Calculated properties

compound  space group  experimental value  theory  result
triclinic AlCd2LiMgS6Zn  P1, no. 1  -  r2SCAN+rVV10  theoretical density 3.43 g/cm3; energy relative to competing phases 22 meV atom⁻¹; cohesive energy per atom 3.67 eV atom⁻¹
orthorhombic BaGa5Y4  Pmma, no. 51  -  r2SCAN+rVV10  theoretical density 5.39 g/cm3; energy relative to competing phases 32 meV atom⁻¹; cohesive energy per atom 4.16 eV atom⁻¹; density of states at the Fermi energy 0.55 per eV per atom
monoclinic Ca3S4SiY2  C2/m, no. 12  -  r²SCAN  theoretical density 3.21 g/cm3; energy relative to competing phases 122 meV atom⁻¹; cohesive energy per atom 5.11 eV atom⁻¹
rhombohedral ordered Zr0.5Ti0.5N  R-3m, no. 166  -  r²SCAN  theoretical density 6.32 g/cm3; energy relative to competing phases 187 meV atom⁻¹; cohesive energy per atom 6.75 eV atom⁻¹; density of states at the Fermi energy 0.31 per eV per atom
trigonal O6PbSbTa  P312, no. 149  -  r²SCAN  theoretical density 7.60 g/cm3; energy relative to competing phases 50 meV atom⁻¹; cohesive energy per atom 5.45 eV atom⁻¹
trigonal GaIr2O6  P321, no. 150  -  r²SCAN  theoretical density 9.95 g/cm3; energy relative to competing phases 72 meV atom⁻¹; cohesive energy per atom 4.94 eV atom⁻¹; density of states at the Fermi energy 0.47 per eV per atom
orthorhombic AlC2Zr4  Cmcm, no. 63  -  r²SCAN  theoretical density 5.89 g/cm3; energy relative to competing phases 62 meV atom⁻¹; cohesive energy per atom 6.67 eV atom⁻¹; density of states at the Fermi energy 0.45 per eV per atom
monoclinic GaPdY2  P21/m, no. 11  -  r²SCAN  theoretical density 6.38 g/cm3; energy relative to competing phases 44 meV atom⁻¹; cohesive energy per atom 4.60 eV atom⁻¹; density of states at the Fermi energy 0.60 per eV per atom
hexagonal Nb2S3  P63/mmc, no. 194  Nb2S3 (phase not stated): density 6 g/cm³ (x-ray)  r²SCAN  theoretical density 5.05 g/cm3; energy relative to competing phases 49 meV atom⁻¹; cohesive energy per atom 5.64 eV atom⁻¹; density of states at the Fermi energy 0.27 per eV per atom
tetragonal AuLa4Rh2  I-42d, no. 122  -  r2SCAN+rVV10  theoretical density 8.53 g/cm3; energy relative to competing phases 10 meV atom⁻¹; cohesive energy per atom 5.34 eV atom⁻¹; density of states at the Fermi energy 0.93 per eV per atom
tetragonal SeSiTi  P4/nmm, no. 129  -  r²SCAN  theoretical density 5.00 g/cm3; energy relative to competing phases -1 meV atom⁻¹; cohesive energy per atom 4.89 eV atom⁻¹; density of states at the Fermi energy 0.19 per eV per atom
monoclinic Nb2O7Sn2  C2/c, no. 15  -  r²SCAN  theoretical density 5.29 g/cm3; energy relative to competing phases 30 meV atom⁻¹; cohesive energy per atom 5.91 eV atom⁻¹